Computed values

When Zn2HfSnO6 (R3, #146) (+4.5% shear deformation between [0001] and [11-20]) is calculated with r2SCAN meta-GGA, the direction-averaged hole mass mh (harmonic mean) is 2.070 m_0.
When Ba2ZrPbO6 (P4/mmm, #123) (+1% equibiaxial strain in (110)) is calculated with vdW-DF-C09 (remark: doubtful), the direction-averaged hole mass mh (harmonic mean) is 1.183 m_0.